Calculated properties

r2SCAN meta-GGA run on Zr4O3 in R-3m, rhombohedral finished: bulk modulus B_0 = 151 GPa
PBEsol's harmonic phonons, and in part a learned potential's expansion of a structure that it relaxed and DFT didn't run on YScRh2Te2 in I-42d, tetragonal finished: band gap zero-point renormalisation (ZPR) = -43 meV, band gap renormalization at 300 K relative to the static lattice = -106 meV, temperature coefficient of the band gap near 300 K = -0.294 meV/K
r2SCAN meta-GGA run on Ba2SrMgTa2O9 in P-3m1 finished: atomic volume = 13.4 Å3/atom
r2SCAN+rVV10 run on CaBiN in Cmcm, orthorhombic finished: magnetic moment = 0.00 μB per atom
r2SCAN meta-GGA run on Nb11WB12 in Imm2, orthorhombic finished: volumetric mass density = 8.17 g/cm³, signed distance to the hull of all other phases (positive above) = 21 meV atom⁻¹, cohesion energy = 7.15 eV per atom, electronic density of states at the Fermi level N(E_F) = 0.28 per eV per atom
r2SCAN meta-GGA run on MnO2 in Pbca finished: calculated electronic band gap = 1.19 eV [measured: MnO2 (β, P42/mnm): band gap 0.26 eV]
HSE06+D3 run on Au2Mo4S9 in P21 finished: heat of formation = -0.72 eV per atom
r2SCANh run on Sn7Ge15IrO44(PO4) in P1, triclinic finished: calculated electronic band gap = 1.88 eV
r2SCAN+rVV10 run on Be2GeTe4 in I-42m, tetragonal finished: volumetric mass density = 5.37 g/cm³, signed distance to the hull of all other phases (positive above) = 26 meV atom⁻¹, cohesion energy = 3.38 eV per atom
r2SCAN meta-GGA run on (0001)-oriented Ti8P9 surface in P6_3/mmc, hexagonal finished: work function Φ = 5.74 eV
r2SCAN meta-GGA run on Ru2O5 in C2/c, monoclinic finished: volumetric mass density = 6.33 g/cm³, cohesion energy = 4.86 eV per atom, electronic density of states at the Fermi level N(E_F) = 0.053 per eV per atom
HSE06 hybrid DFT run on Ca2PbSnSi2O10 in P-1 finished: calculated electronic band gap = 4.02 eV